C16H34N6O4S2 (P-1) | r²SCAN+rVV10 shifted to the HSE06 gap | refractive index at long wavelengths 1.71 | electronic permittivity 2.92 | refractive index at 589 nm 1.75 | birefringence at long wavelengths 0.276 | birefringence at 589 nm 0.326 | Abbe number 25
Li5TlO4 (P42/nmc) | r²SCAN shifted to the HSE06 gap | refractive index at long wavelengths 1.88 | electronic permittivity 3.55 | refractive index at 589 nm 1.96 | birefringence at long wavelengths 0.016 | birefringence at 589 nm 0.018 | Abbe number 15
Ir2BiO6 (P-31m) | r²SCAN shifted to the HSE06 gap | refractive index at long wavelengths 4.91 | electronic permittivity 24.1 | refractive index at 589 nm 0.74 | birefringence at long wavelengths 0.018 | birefringence at 589 nm 0.237 | onset of direct absorption at 1 per μm 0.80 eV
Ga6Ba5O14 (Cmc2_1) | r²SCAN shifted to the HSE06 gap | refractive index at long wavelengths 1.81 | electronic permittivity 3.26 | refractive index at 589 nm 1.83 | birefringence at long wavelengths 0.017 | birefringence at 589 nm 0.018 | Abbe number 41